the reaction Ru(acac)2(CO)2* → Ru(acac)2(CO)* + CO* on Ru(10-15), acac: acetylacetonate | r²SCAN+rVV10//rev-vdW-DF2 (remark: the same calculation in rev-vdW-DF2 missed its lab check; no saddle, as the path falls straight to the products; the top lies below the separated reactants or products) | barrier along the proposed path, relative to the adsorbed reactant: -0.02 eV | maximum energy along the proposed reaction path, relative to the gas-phase reactant: -4.30 eV